{"compound": "BCl* + H* → HCl* + B* on Mo(321)", "method": "optB88-vdW//rev-vdW-DF2", "remark": "the same calculation in rev-vdW-DF2 missed its lab check; only an estimate, as no saddle converged", "reaction barrier referenced to the separately adsorbed reactants [eV]": 2.96}
{"compound": "the reaction CH2* + O* → CH* + OH* on Ru(0001)", "method": "rev-vdW-DF2", "remark": "this method missed its lab check", "reaction barrier referenced to the separately adsorbed reactants [eV]": 1.29}